DFT results

C15 ScNi₂ by PBE0 -> net magnetic moment μ 0.0 μ_B/atom
Cr5Ge3 in I4/mcm by DFT (r2SCAN) (remark: in its own antiferromagnetic order) -> net magnetic moment μ 0.0 μ_B/atom
rhombohedral BiFeO3 in R3c by rev-vdW-DF2 (remark: in its own antiferromagnetic order) -> net magnetic moment μ 0.0 μ_B/atom; vs experimental value: BiFeO3 (perovskite): saturation moment per atom 0.01 μB (in a saturating field, 5 K, weak ferromagnetism of canted antiferromagnet, epitaxial film, SQUID magnetometry)
titanium(III) oxychloride (TiOCl) in No. 59 by MS2 (remark: in its own antiferromagnetic order) -> net magnetic moment μ 0.0 μ_B/atom
Th₇Rh₃ in No. 186 by HSE06+D3 -> net magnetic moment μ 0.0 μ_B/atom
CeNiC₂ in No. 38 by r2SCAN+rVV10 (remark: in its own antiferromagnetic order) -> net magnetic moment μ 0.0 μ_B/atom
Fe₂MnGa in No. 225 by OFR2 (remark: in its own antiferromagnetic order) -> net magnetic moment μ 0.0 μ_B/atom
CeOs₄P₁₂ in No. 204 by B3LYP (remark: in its own antiferromagnetic order) -> net magnetic moment μ 0.0 μ_B/atom